DFT results

Q: What does PBEsol on HSE06 geometries give for an interstitial Os atom in diamond cubic Si (charge +1, spin 1/2, about D2d symmetry, nucleus: Si with 4 Si at 2.35 to 2.36 Å, 4.5 Å from the atom with the most spin, mean of 8 alike) (remark: sensitive to the k-mesh; the isotropic part lacks core polarization)?
A: The ²⁹Si a_iso is -5.58 MHz and the b(²⁹Si) (A∥ = a + 2b) is -0.45 MHz.